compound & case & method & remark & surface stress along the cell's 4.77 Å edge (positive if tensile) [N/m] & surface stress perpendicular to the cell's 4.77 Å edge (positive if tensile) [N/m] & magnitude of the shear surface stress along the cell's 4.77 Å edge [N/m] \\
\hline
freestanding (110)-oriented film of GeO2 in the α-PbO2 structure (Pbcn, 3 cation layers thick) & indices defined for lattice constants 4.3, 5.3, 4.8 Å, nothing adsorbed & r2SCAN+rVV10 & not checked against measurements & -2.42 & -1.96 & 0.00 \\